MnIn (P6/mmm)
functional: HSE06 hybrid DFT
DOS within ~0.2 eV of E$_{F}$: 0.445 states/eV per atom
degree of spin polarisation around E$_{F}$: -26.03 %
largest local spin magnetic moment μ$_{spin}$: 4.250 Bohr magnetons

Cu$_{2}$W (#139)
functional: HSEsol
DOS within ~0.2 eV of E$_{F}$: 0.419 states/eV per atom
⟨v$_{F}$⟩: 6.522 10⁵ m/s

Mo$_{2}$Ti$_{2}$C$_{3}$ (#12)
functional: DFT-LDA
DOS within ~0.2 eV of E$_{F}$: 0.385 states/eV per atom

TiVWC$_{3}$ (#174)
functional: HSE06 hybrid DFT
DOS within ~0.2 eV of E$_{F}$: 0.185 states/eV per atom
degree of spin polarisation around E$_{F}$: 12.10 %
Hill shear modulus: 180.2 GPa
Hill-averaged Young's modulus: 447.4 GPa
C$_{11}$: 531.3 GPa
C$_{12}$: 135.6 GPa

TiW$_{2}$SiC$_{4}$ (#156)
functional: GGA-PBEsol
DOS within ~0.2 eV of E$_{F}$: 0.458 states/eV per atom
Hill shear modulus: 60.57 GPa
Hill-averaged Young's modulus: 166.4 GPa
C$_{11}$: 305.1 GPa
C$_{12}$: 169.1 GPa
C$_{13}$: 169.8 GPa

Mn$_{2}$V$_{3}$TaTi$_{4}$ (#38), ε_[100] = +3%, uniaxial
functional: r2SCAN+SOC
DOS within ~0.2 eV of E$_{F}$: 1.268 states/eV per atom
ΔE vs. the undeformed cell: 6.499 meV atom⁻¹
uniaxial stress (tension positive): 4.622 GPa

ZrHfSe$_{2}$Te$_{2}$ (#164), biaxially strained by +0.5% in the (0001) plane
functional: DFT-LDA
DOS within ~0.2 eV of E$_{F}$: 0.254 states/eV per atom

CuNiRhTa (#119)
functional: WC
DOS within ~0.2 eV of E$_{F}$: 0.456 states/eV per atom
⟨v$_{F}$⟩: 4.639 10⁵ m/s

ScYB$_{4}$ (#71)
functional: vdW-DF-cx
DOS within ~0.2 eV of E$_{F}$: 0.333 states/eV per atom

Al$_{4}$AgMg (#12), (001) biaxial strain, ε$_{∥}$ = +2.4%, ε$_{⊥}$ = 0
functional: HSE06 hybrid DFT
DOS within ~0.2 eV of E$_{F}$: 0.289 states/eV per atom
ΔE vs. the undeformed cell: 9.051 meV atom⁻¹
average in-plane stress (tensile positive): 3.154 GPa

Bi$_{2}$AuGa (#160)
functional: GGA-PBEsol
DOS within ~0.2 eV of E$_{F}$: 0.538 states/eV per atom
⟨v$_{F}$⟩: 5.966 10⁵ m/s
Hill shear modulus: 3.11 GPa
Hill-averaged Young's modulus: 9.12 GPa
C$_{11}$: 47.96 GPa
C$_{12}$: 41.41 GPa

BiMn$_{2}$ (#129)
functional: LAK
remark: not the ground state
DOS within ~0.2 eV of E$_{F}$: 0.729 states/eV per atom
degree of spin polarisation around E$_{F}$: -49.45 %
largest local spin magnetic moment μ$_{spin}$: 4.065 Bohr magnetons

Ag3NiAl4 (P4/mmm)
functional: optB86b-vdW+SOC
DOS within ~0.2 eV of E$_{F}$: 0.328 states/eV per atom

In$_{4}$La$_{4}$SeS (#12)
functional: HISS+SOC
DOS within ~0.2 eV of E$_{F}$: 0.221 states/eV per atom

LiAuNb (#67), P = 12 GPa
functional: DFT-LDA
DOS within ~0.2 eV of E$_{F}$: 0.518 states/eV per atom

In$_{4}$GaPd (#123)
functional: rSCAN
remark: doubtful
DOS within ~0.2 eV of E$_{F}$: 0.297 states/eV per atom